DFT results

DFT-HSE06 run on InGaZnO4 in P2/m, Tc on Ga's site, Ga and Zn ordered in rows, charge +3, spin 1/2, about Cs symmetry, nucleus: Zn with 4 O at 1.91 to 2.07 Å, 3.34 Å from the atom with the most spin, mean of 2 alike (remark: the isotropic part lacks core polarization) finished: a_iso(⁶⁷Zn) = 1.51 MHz, Zn-67 anisotropic HFCC A_dip (A∥ = A_iso + 2A_dip) = 0.14 MHz
DFT-HSE06 run on B4 ZnO, Ag_Zn, charge 0, spin 1/2, about C3v symmetry, nucleus: Zn with 4 O at 1.96 to 2.00 Å, 3.26 Å from the atom with the most spin, mean of 3 alike (remark: the isotropic part lacks core polarization) finished: a_iso(⁶⁷Zn) = -6.67 MHz, Zn-67 anisotropic HFCC A_dip (A∥ = A_iso + 2A_dip) = -0.65 MHz